We ran r²SCAN on a N$_{O}$ center in bixbyite Dy$_2$O$_3$ (remark: the spin is unsure; 4f moments left out) and found that its μ_N in the PAW sphere at defect charge state q = 0 is 0.53 μB.
We ran r²SCAN on a N$_{O}$ center in monoclinic HfO$_2$ [P2$_1$/c, monoclinic] (Wyckoff 4e, neighbour shell 3 × Hf + 1 × O, d$_{avg}$ = 2.19 Å) (remark: the spin is unsure) and found that its μ_N in the PAW sphere at defect charge state q = +2 is 0.46 μB and its μ_N in the PAW sphere at defect charge state q = 0 is 0.52 μB.
When a N$_{O}$ center in ordered Hf$_{0.5}$Zr$_{0.5}$O$_2$ [P$\bar{1}$, triclinic] (ordered alloy, Wyckoff 2i, site environment 1 Hf + 2 Zr + 1 O, d$_{avg}$ = 2.20 Å) is calculated with r²SCAN, the μ_N in the PAW sphere at defect charge state q = +2 is 0.54 μB and the μ_N in the PAW sphere at defect charge state q = 0 is 0.53 μB.